{"formula": "NpRh2Ge2", "sg": "I4/mmm", "case": "(100) surface, 6.1 Å film", "xc": "LDA", "remark": "doubtful: it includes the strain energy of another functional's geometry", "surface energy per unit area [J m-2]": 2.0}
{"formula": "(100)-oriented tetragonal TiTaNb surface", "sg": "#107", "case": "thickness t = 4.9 Å", "xc": "r²SCAN", "electron work function [eV]": 3.5}